K3Cr(OH)6 [No. 167] was studied in r²SCAN+U shifted to the HSE06 gap, where its energy at which direct absorption first reaches 1 per micrometre equals 5.45 eV, its theoretical E_onset − Eg equals 0.81 eV, its energy at which direct absorption first reaches 10 per micrometre equals 6.59 eV, its coefficient of direct absorption for 589 nm light equals 0.00 per μm and its ideal solar cell efficiency η (thickness L = 0.5 μm, direct absorption) equals 0.0 %.